First-principles data

ordered W₀.₂₅Mo₀.₇₅S₀.₇₅Te₁.₂₅ (Pm), at 4 GPa | GLLB-SC | orientationally averaged effective hole mass (harmonic average) 2.131 m₀
TaNbSe5 (P1) | r²SCAN (remark: doubtful: the gap is so narrow that the bands may be inverted) | orientationally averaged effective hole mass (harmonic average) 0.830 m₀
Mn1 S2 Zn1 (Cm) | r2SCAN+rVV10 (remark: doubtful) | orientationally averaged effective hole mass (harmonic average) 0.794 m₀
ordered PbS₀.₂Te₀.₈ (I4/mmm), +1.12% shear deformation between [001] and [100] | GGA-PBE (remark: doubtful) | orientationally averaged effective hole mass (harmonic average) 0.136 m₀
alpha-Al₂O₃, -3.6% equibiaxial strain in (0001) | GGA-PBE | orientationally averaged effective hole mass (harmonic average) 1.169 m₀ | energy relative to the unstrained structure 42.57 meV atom⁻¹ | mean in-plane stress (negative in compression) -22.43 GPa
ordered MgSe₀.₅Te₀.₅ (R3m) | GGA-PBEsol (remark: doubtful) | orientationally averaged effective hole mass (harmonic average) 0.431 m₀
Lu1 O4 Ta1 (Pnc2) | GGA-PBEsol (remark: doubtful) | orientationally averaged effective hole mass (harmonic average) 2.272 m₀
Al2 N4 Sc1 Y1 (Pm) | GGA-PBEsol | orientationally averaged effective hole mass (harmonic average) 1.735 m₀
S2 Se1 Zn3 (I-4m2), -0.5% equibiaxial strain in (001) | LDA | orientationally averaged effective hole mass (harmonic average) 0.300 m₀ | energy relative to the unstrained structure 0.290 meV atom⁻¹ | mean in-plane stress (negative in compression) -0.482 GPa
γ-CuI (F-43m), +2% biaxial strain in (111), no Poisson relaxation | RPBE+U | orientationally averaged effective hole mass (harmonic average) 0.569 m₀ | energy relative to the unstrained structure 4.475 meV atom⁻¹ | mean in-plane stress (negative in compression) 1.172 GPa; vs measured: unstrained CuI (γ, F-43m): hole mass = 1.4 m_e
MgZnO2 (P3m1), +3% biaxial strain in the (0001) plane, other dimensions held | GGA-PBEsol (remark: doubtful) | orientationally averaged effective hole mass (harmonic average) 0.690 m₀
Cd4 Se1 Te5 Zn2 (Pmm2), +2.4% biaxial strain in (010), no Poisson relaxation | r²SCAN | orientationally averaged effective hole mass (harmonic average) 0.212 m₀ | mean in-plane stress (negative in compression) 2.249 GPa
ordered W₀.₅Mo₀.₅S₂ (P-6m2), +3% equibiaxial strain in (0001) | optB88-vdW | orientationally averaged effective hole mass (harmonic average) 0.578 m₀
F4 Sn1 (I4/mmm), +0.8% equibiaxial strain in (001) | SCAN | orientationally averaged effective hole mass (harmonic average) 3.151 m₀
PbGeTi2O6 (I4mm), -3% biaxial strain in the (001) plane, other dimensions held | PBE+rVV10L | orientationally averaged effective hole mass (harmonic average) 0.710 m₀
Hf3 N8 Si3 (P-6), in the Ge₃Si₃N₈ lattice | GGA-PBEsol | orientationally averaged effective hole mass (harmonic average) 0.737 m₀